Compound & System & Functional & Remark & Quadrupole coupling C_Q of ⁶⁷Zn [MHz] \\
\hline
a-InGaZnO$_4$ (cooling rate 3 K/ps) & Zn atom (bonded to 4 O; to 5 O without the defect; 3.26 Å from the defect) at interstitial H (charge -1; as H on metal; nearest metals Zn at 1.7 Å, Ga at 1.8 Å, Ga at 3.0 Å, Zn at 3.3 Å and Ga at 3.3 Å) & HSE06 on r2SCAN geometries & such values missed their lab check; a learned potential made the glass; usually not the lowest form at this charge; includes a lasting rearrangement of the glass & 21.8 \\